Computed values

TaW3 (Immm), under biaxial strain of -1% in the (001) plane
functional: PBEsol
remark: without LO-TO splitting
highest optical phonon frequency at Γ: 225 1/cm

NaLiZnGeSe4 (Pc)
functional: r2SCAN
static dielectric constant ε0: 8.0